| compound | symmetry | system | method | result | experiment |
|---|---|---|---|---|---|
| WNiCoCu | F-43m | - | PBEsol+SOC | maximum absolute site-resolved orbital moment m_orb 0.021 μB | - |
| SnCd4S2Te3 | I4mm | - | vdW-DF | electronic DOS in a window of about ±0.2 eV centered on the Fermi energy 0.189 states/eV per atom | - |
| MoIrCo | P21/m | - | MACE-MPA-0 (machine-learned potential) | average volume per atom 13 A^3/atom | - |
| La2Pd2Au3 | C2/m | +1.5% biaxial strain in the (010) plane, other dimensions held | DFT-r2SCAN | electronic DOS in a window of about ±0.2 eV centered on the Fermi energy 0.421 states/eV per atom; energy relative to the unstrained structure 6.053 meV/atom; mean in-plane stress (negative in compression) 2.896 GPa | - |
| Cd4MgHgSe4Te2 | Pmm2 | pressure: 6 GPa | DFT-HSE06 | a 4.308 Å; length of lattice vector b 4.308 Å; unit-cell edge length c 17.89 Å; theoretical density 6.229 g/cm3; average nearest-neighbor distance 2.591 Å; minimum first-shell coordination distance d_min of Cd 2.582 Å | - |
| Al5PAs3Sb | Imm2 | ordered, space group Imm2, 40% unlike pairs | GFN1-xTB (tight binding) | total energy minus that of the Imm2 configuration in which 20% of pairs are unlike 8.859 meV/atom | - |
| Mn2SbBi | R-3m | using the Sc2SbBi cell parameters | DFT-r2SCAN | bulk modulus 35 GPa | - |
| ScZrBi | I4/mmm | -3% biaxial strain in the (110) plane | DFT-r2SCAN | out-of-plane strain ε_⊥ for the (110) orientation 2.205 % | - |
| KAlSeTe | Cc | - | DFT-r2SCAN | relative energy E_rel (reference: I212121 ordering) -13.93 meV/atom | - |
| Zr2HgAl | P4/mmm | - | DFT-PBEsol | theoretical density 8.701 g/cm3; average nearest-neighbor distance 2.962 Å; a 3.028 Å; unit-cell edge length c 8.536 Å; mean Hg-site bond distance (CN = 12) 3.081 Å | - |
| WO3 | P-421m | +1.5% biaxial strain in the (110) plane | DFT-r2SCAN | calculated E_gap 1.4 eV | unstrained WO3 (P21/c): band gap = 2.6 eV (bulk) |
| CsTlHg2Sb2 | P-3m1 | - | DFT-r2SCAN | average volume per atom 36 A^3/atom | - |